{"compound": "Ac2H4Se", "space_group": "R-3m, rhombohedral", "method": "r²SCAN+SOC", "hole-band spin splitting [meV]": 0.00, "linear spin-splitting coefficient for holes [eV Å]": 0.00, "conduction-band spin splitting Δc [meV]": 0.00, "SOC-induced spin-splitting parameter α (conduction band) [eV Å]": 0.00}
{"compound": "RbSi", "space_group": "I41/acd", "method": "r²SCAN+SOC", "hole-band spin splitting [meV]": 0.00, "linear spin-splitting coefficient for holes [eV Å]": 0.00, "conduction-band spin splitting Δc [meV]": 0.00, "SOC-induced spin-splitting parameter α (conduction band) [eV Å]": 0.00}
{"compound": "AuLaO2", "space_group": "Immm, orthorhombic", "method": "r²SCAN+SOC", "hole-band spin splitting [meV]": 0.00, "linear spin-splitting coefficient for holes [eV Å]": 0.00, "conduction-band spin splitting Δc [meV]": 0.00, "SOC-induced spin-splitting parameter α (conduction band) [eV Å]": 0.00}
{"compound": "Br6FrTa", "space_group": "C2/c, monoclinic", "method": "r²SCAN+SOC", "hole-band spin splitting [meV]": 0.00, "linear spin-splitting coefficient for holes [eV Å]": 0.00, "conduction-band spin splitting Δc [meV]": 0.00, "SOC-induced spin-splitting parameter α (conduction band) [eV Å]": 0.00}
{"compound": "C14H19NO", "space_group": "Pc, monoclinic", "method": "r²SCAN+SOC", "hole-band spin splitting [meV]": 2, "conduction-band spin splitting Δc [meV]": 0.00}
{"compound": "CsTl2PBr6", "space_group": "R3m", "method": "r²SCAN+SOC", "hole-band spin splitting [meV]": 46, "conduction-band spin splitting Δc [meV]": 6, "SOC-induced spin-splitting parameter α (conduction band) [eV Å]": 0.26}
{"compound": "BiF6Rh", "space_group": "R-3, rhombohedral", "method": "r²SCAN+SOC", "hole-band spin splitting [meV]": 0.00, "linear spin-splitting coefficient for holes [eV Å]": 0.00, "conduction-band spin splitting Δc [meV]": 0.00, "SOC-induced spin-splitting parameter α (conduction band) [eV Å]": 0.00}
{"compound": "P2Ra2Zn", "space_group": "Ibam, orthorhombic", "method": "r²SCAN+SOC", "hole-band spin splitting [meV]": 0.00, "linear spin-splitting coefficient for holes [eV Å]": 0.00, "conduction-band spin splitting Δc [meV]": 0.00, "SOC-induced spin-splitting parameter α (conduction band) [eV Å]": 0.00}